DFT results

| Crystal | Case | Method | Remark | Energy (enthalpy) relative to Ab Bc stacking [meV per unit cell] | Interlayer distance between facing atomic planes [angstrom] |
|---|---|---|---|---|---|
| parallel bilayer of BN in Ab Ab stacking | under a normal load of 0.5 GPa, stacking sequence read from the bottom, uppercase = anion | r2SCAN+rVV10 | not checked against measurements | 33.04 | 3.520 |